| Compound | Case | Functional | Remark | Initial-state O 1s binding-energy shift (relative to its element's mean in the defect-free film) [eV] | Initial-state O 1s binding-energy shift (relative to the same atom without the defect) [eV] |
|---|---|---|---|---|---|
| amorphous InGaZnO4 (a-InGaZnO4) | O atom (bonded to 2 In, 1 Ga and 1 Zn; 3.68 Å from the defect) at interstitial H (charge -1; as H on metal; nearest metals Zn at 1.7 Å, Ga at 1.9 Å, In at 3.0 Å, In at 3.3 Å and Zn at 3.4 Å) | DFT-r2SCAN | not checked against measurements; a learned potential made the glass; usually not the lowest form at this charge; without the cell's charged background, about 0.2 eV higher per unit of positive charge; with the core hole its sign may differ | -0.42 | -0.05 |